Simulation summary

formula & system & theory & remark & ¹⁷O QCC (C_Q) [MHz] & quadrupolar asymmetry parameter η$_Q$ \\
\hline
a-InGaZnO$_4$ (low density, 4.75 g/cc) & O atom (bonded to 2 In and 2 Ga; 3.35 Å from the defect) at an O vacancy (charge 0; the missing O was bonded to 1 In, 1 Ga and 1 Zn; nearest metals In at 1.7 Å, Ga at 1.7 Å, Zn at 2.4 Å, Ga at 3.0 Å and Zn at 3.7 Å) & r2SCAN meta-GGA & such values missed their lab check; a learned potential made the glass & 4.02 & 0.18 \\